First-principles data

[r2SCAN shifted to the HSE06 gap] CrSrBa2N4 (Pmmn): real part of the refractive index for E ∥ a at 589 nm = 2.73, refractive index at 589 nm for light polarized along b = 2.83, refractive index along the c axis at 589 nm = 2.68
[r2SCAN] La2ScPd4Ga3 (P-4m2): ε_2^inter(3 eV) = 8.6, ε_2^inter(5 eV) = 7.7